Simulation summary

Crystal, Symmetry, Method, Result, experiment
SrAu2GeSe4, I222, r2SCAN and r2SCAN+rVV10, maximum Pockels coefficient r_max 5.42 pm/V; largest product of the cubed refractive index and the Pockels coefficient 98.3 pm/V; largest electro-optic n³r normalised to the permittivity along the field 6.06 pm/V, -
Y2Si3O3N4, P-421m, r2SCAN meta-GGA, maximum Pockels coefficient r_max 0.96 pm/V; largest product of the cubed refractive index and the Pockels coefficient 8.21 pm/V; largest electro-optic n³r normalised to the permittivity along the field 0.68 pm/V, -
La3Si6N11, P4bm, r2SCAN meta-GGA, maximum Pockels coefficient r_max 2.25 pm/V; largest product of the cubed refractive index and the Pockels coefficient 25.5 pm/V; largest electro-optic n³r normalised to the permittivity along the field 1.99 pm/V, -
ordered Ba0.25Sr0.75ZrO3, Pm, r2SCAN meta-GGA, maximum Pockels coefficient r_max 1.30 pm/V; largest product of the cubed refractive index and the Pockels coefficient 11.7 pm/V; largest electro-optic n³r normalised to the permittivity along the field 0.34 pm/V, -
MgZn2MoN4, I-42m, r2SCAN meta-GGA, maximum Pockels coefficient r_max 3.27 pm/V; largest product of the cubed refractive index and the Pockels coefficient 51.8 pm/V; largest electro-optic n³r normalised to the permittivity along the field 4.01 pm/V, -
Al2GeSe, I-42d, r2SCAN meta-GGA, maximum Pockels coefficient r_max 2.48 pm/V; largest product of the cubed refractive index and the Pockels coefficient 69.3 pm/V; largest electro-optic n³r normalised to the permittivity along the field 5.67 pm/V, -
HgGeSe, Pmn21, r2SCAN and r2SCAN+rVV10, maximum Pockels coefficient r_max 8.35 pm/V; largest product of the cubed refractive index and the Pockels coefficient 460 pm/V; largest electro-optic n³r normalised to the permittivity along the field 18.6 pm/V, -
CdC2O4·3H2O, P-1, r2SCAN+rVV10, maximum Pockels coefficient r_max 0.00 pm/V; largest product of the cubed refractive index and the Pockels coefficient 0.00 pm/V; largest electro-optic n³r normalised to the permittivity along the field 0.00 pm/V, -
TiIrZnAl, F-43m, r2SCAN meta-GGA, maximum Pockels coefficient r_max 0.73 pm/V; largest product of the cubed refractive index and the Pockels coefficient 88.8 pm/V; largest electro-optic n³r normalised to the permittivity along the field 1.72 pm/V; refractive index (RI) 4.956, -
LaNb3O9, C2, r2SCAN meta-GGA, maximum Pockels coefficient r_max 64.5 pm/V; largest product of the cubed refractive index and the Pockels coefficient 775 pm/V; largest electro-optic n³r normalised to the permittivity along the field 8.91 pm/V, -
chalcopyrite AgGaSe2, -, r2SCAN and r2SCAN+rVV10, maximum Pockels coefficient r_max 4.27 pm/V; largest product of the cubed refractive index and the Pockels coefficient 91.9 pm/V; largest electro-optic n³r normalised to the permittivity along the field 8.80 pm/V, -
hawleyite (CdS), -, r2SCAN meta-GGA, maximum Pockels coefficient r_max 3.93 pm/V; largest product of the cubed refractive index and the Pockels coefficient 50.6 pm/V; largest electro-optic n³r normalised to the permittivity along the field 5.57 pm/V; refractive index (RI) 2.344, "refractive index = 2.5 (hawleyite, at 589 nm)"